First-principles data

Au2In (space group I4/mmm), on the lattice of Au2Al / HSE06 hybrid DFT / computed band gap: 0.00 eV